{"formula": "aqueous silicon nitride etch step in which water breaks the Si-N bond of the model cluster Si(OH)₃-NHSiH₃ with the help of ethylene diamine", "case": "3 additional explicit H₂O, etchant at 1 mol L⁻¹, associative reaction path", "xc": "r²SCAN-D4/SMD//B3LYP-D4", "remark": "this method missed its lab check", "Gibbs energy of the reactant complex relative to the separated reactants (25 °C) [kJ/mol]": -7.8, "Gibbs energy of the first transition state relative to the separated reactants (Si-O forms and H transfer, 25 °C) [kJ/mol]": 41.3, "Gibbs energy of the first intermediate relative to the separated reactants (adduct, 25 °C) [kJ/mol]": 30.4, "Gibbs energy of the second transition state relative to the separated reactants (H transfer, 25 °C) [kJ/mol]": 51.2, "Gibbs energy of the second intermediate relative to the separated reactants (adduct, 25 °C) [kJ/mol]": 18.1, "Gibbs energy of the third transition state relative to the separated reactants (Si-N breaks, 25 °C) [kJ/mol]": 19.9}
{"formula": "reduced-density amorphous InGaZnO₄ (ρ = 4.75 g cm⁻³)", "case": "In atom (with a share of the trapped electrons; neighbours O at 2.08, 2.11, 2.14 and 2.15 Å; nearest metal In at 2.96 Å; 1.88 Å from the defect) at an O vacancy (charge 0; the missing O was bonded to 3 In; nearest metals In at 1.7 Å, In at 1.9 Å, In at 2.0 Å, Zn at 3.1 Å and Zn at 3.4 Å)", "xc": "HSE06 on r²SCAN geometries", "remark": "such values missed their lab check, which had only other elements; a learned potential made the glass", "quadrupole coupling C_Q of ¹¹⁵In [MHz]": 128, "field-gradient asymmetry η": 0.66}
{"formula": "formation of MoO(BCl₂O)ClF₂ from MoO₂F₂ and BCl₃ via gas-phase addition", "xc": "r²SCAN-D4//ωB97X-D3(BJ)", "remark": "not checked against measurements; a lower saddle may exist", "activation enthalpy at 298 K (from separated reactants, singlet path) [kJ/mol]": 8.9}
{"formula": "Mo(NH₂)Br(ad) → Mo(NH)Br(ad) + H(ad) on β-Mo₂N(001) (Mo/N-terminated)", "xc": "rev-vdW-DF2", "N-H distance in the transition state (breaking bond) [Å]": 1.43, "magnitude of the transition state's imaginary frequency (rigid slab) [cm-1]": 1336, "net Bader charge on the adsorbate in the transition state [e]": -0.65, "zero-point correction to the forward barrier [eV]": -0.21}
{"formula": "reaction chain-C6* → 2 CCC* on Co/Si-terminated CoSi(100)", "case": "chain-C6: a chain of bare carbon atoms", "xc": "optB88-vdW//rev-vdW-DF2", "remark": "the same calculation in rev-vdW-DF2 missed its lab check; the barrier may be far too high, as the path may not begin at the reactant's lowest pose", "activation barrier from the adsorbed reactant [eV]": 1.91}
{"formula": "bare α-Al2O3(0001)", "case": "reaction AlMe3 → AlMe2* + Me* (dissociative adsorption), cell area 1.37 nm²", "xc": "r²SCAN+rVV10", "remark": "the path is probably at a poor site", "change in the cell's outward dipole (with the products adsorbed, from the surface before the step) [e Å]": -0.41}
{"formula": "loss of AsH₃ from NiCl₂(AsH₃) to give NiCl₂ in the gas phase", "xc": "PBE0-D3(BJ)//ωB97X-D3(BJ)", "remark": "not checked against measurements", "bond dissociation energy at 0 K [eV]": 0.69}
{"formula": "beta-N₄Si₃", "case": "magnesium-oxygen pair (Mg(Si)–O(N)), charge-state-specific ground-state geometry", "xc": "DFT-r2SCAN", "remark": "not checked against measurements", "relaxation volume (charge 0) [Å³]": 7.8}
{"formula": "Cl substituting for Al at the Σ3 (112)[11̄0] symmetric tilt grain boundary in CsCl-type RuAl", "case": "GB solute coverage = 1.15 atoms nm⁻²", "xc": "DFT-PBEsol", "remark": "not checked against measurements", "segregation energy from the same sort of site in bulk RuAl (negative if bound) (most stable site) [eV]": -0.85}
{"formula": "H substituting for O in a stack of monoclinic HfO₂(010) sandwiched between Mo(110) electrodes with 5.6 extra O atoms/nm²", "case": "1.8 Å from the terminating plane of the electrode at interface 1, local bonding 2 Hf + 1 Mo, density per area 9.4×10¹³ cm⁻²", "xc": "DFT-PBEsol", "remark": "one site in one model; only its sign was checked against measurements", "shift of the electron barrier (positive if the effective work function rises) [eV]": -0.08}
{"formula": "gaseous Sn(SH)⁻", "case": "triplet, anion of: (sulfanyl)tin", "xc": "ωB97X-D3(BJ)", "Hirshfeld charge on the Sn atom [e]": -0.58, "Hirshfeld charge on the sulfanyl ligand [e]": -0.42, "Hirshfeld spin population on the Sn atom": 1.86, "Hirshfeld spin population on the sulfanyl ligand": 0.14}
{"formula": "polar orthorhombic (Pca21) ZrO2 with Al on 6.25% of the cation sites and compensating vacancies on 1.56% of the O sites", "case": "stress-free, one quasi-random Zr30Al2O63 cell, uniform polarization reversal with oxygen crossing the cation planes, through Pbcm", "xc": "r²SCAN+rVV10", "volume per cation site (at the transition state) [Å³]": 32.74, "calculated band gap (at the transition state) [eV]": 3.77}
{"formula": "bare W(110) surface", "case": "reaction [C6H13S]* + HfCp(NMe2)3 → NMe2* + [C6H13S]Hf(C5H5)(NMe2)2 (HfCp(NMe2)3 = (cyclopentadienyl)tris(dimethylamido)hafnium) at a full inhibitor layer of hexanethiol (bound by HexSH → C6H13S* + ½ H2; 6.1 per nm²), surface cell area 1.48 nm²", "xc": "rev-vdW-DF2//r²SCAN+rVV10", "remark": "not checked against measurements; from a constrained structure, not a true saddle", "transition-state energy (relative to the separated reactants) [eV]": 14.29, "activation barrier (from the adsorbed state) [eV]": 14.63}
{"formula": "B4 Zn₀.₆₇Mg₀.₃₃O with 6.25 uncompensated O vacancies per 100 O sites", "case": "zero stress, single Zn₃₂Mg₁₆O₄₅ SQS, homogeneous polarization switching via the nonpolar h-BN-like phase", "xc": "HSE06 on r²SCAN+rVV10 geometries", "remark": "not checked against measurements", "switching barrier [meV per formula unit]": 78.5}
{"formula": "O₁₃V₆", "sg": "C2/m", "xc": "rev-vdW-DF2", "remark": "open d shells are described poorly without a U", "energy of a Fmmm structure above this one [eV/atom]": 0.007}
{"formula": "gaseous OsI3", "case": "name: osmium triiodide", "xc": "ωB97X-D3(BJ)", "zero-point energy [eV]": 0.051}